Simulation summary

| Compound | Space group | Functional | Mass per unit volume [g cm⁻³] | Decomposition energy (negative if stable) [meV per atom] | Electronic density of states at the Fermi level N(EF) [per eV per atom] |
|---|---|---|---|---|---|
| Ti6Si2B | P-62m | PBEsol | 4.58 | -13 | 0.58 |